DFT results

compound & system & method & remark & lowest unoccupied level of the slab (after the step, with any gaseous product gone, relative to vacuum) [eV] \\
\hline
H-terminated Ge(111) (one H per surface Ge atom) & etch step (*Ge)SiH2(OH) + HCl(g) → *GeH + SiH2Cl(OH)(g) (HCl breaking the last Si-Ge back bond), 1.25 nm² cell & HSE06-D3(BJ)//r2SCAN+rVV10 & its k-points omit Γ, so the gap may be too wide & -3.06 \\
β-Si$_{3}$N$_{4}$(0001) terminated with 6.0 NH$_{2}$ and 6.0 NH groups per nm² & reaction N-Zr(C5H5)(NH2)(NMe2)* + NH3 → N-Zr(C5H5)(NH2)2* + HNMe2 (co-reactant's ligand exchange; following N-H* + ZrCp(NMe2)3 → N-Zr(C5H5)(NMe2)2* + HNMe2 and then N-Zr(C5H5)(NMe2)2* + NH3 → N-Zr(C5H5)(NH2)(NMe2)* + HNMe2; the grafted Zr is bonded to one NH of the surface), 1.50 nm² cell & HSE06-D3(BJ)//r2SCAN+rVV10 & - & -0.83 \\
H-covered 4H-SiC(11-20) & reaction Al(CH3)3(g) + H* → Al(CH3)2* + CH4(g) (exchange with a surface group; the two bonds swap partners) at a surface Si atom, 1.07 nm² cell & HSE06-D3(BJ)//r2SCAN+rVV10 & its k-points omit Γ, so the gap may be too wide & -1.71 \\
α-cristobalite SiO2(101) with 4.9 single silanols per nm² & reaction O-H* + LaCp3 → O-La(C5H5)2* + CpH (first ligand exchange), 1.63 nm² cell & HSE06-D3(BJ)//r2SCAN+rVV10 & - & -1.53 \\
Si$_{0.5}$Ge$_{0.5}$(100) with each Si–Ge dimer capped by OH at Si and H at Ge, alternating sides along the row & etch step (*GeH)(*Si)2Si(OH) + HCl(g) → (*GeH)(*Si)2SiCl + H2O(g) (HCl replacing OH), at the Si that starts bonded to O at 1.66, Si at 2.35, Si at 2.36 and Ge at 2.47 Å, whose 1.66 Å bond breaks, 1.22 nm² cell & r2SCAN+rVV10 & its k-points omit Γ, so the gap may be too wide; one random arrangement of the alloy & -3.42 \\